First-principles data

At the ωB97M-V//ωB97X-D3(BJ) level, gaseous Ga(NH3) (name: amminegallium) shows a Ga 4p weight in the excess-electron MO of the fragmented anion of 99 % and an excess-electron orbital RMS radius, dissociated anion of 2.5 Å.

At the ωB97M-V//ωB97X-D3(BJ) level, gaseous GaCl(OH2) (name: aquachlorogallium) shows a Ga 4p weight in the excess-electron MO of the fragmented anion of 91 % and an excess-electron orbital RMS radius, dissociated anion of 2.5 Å.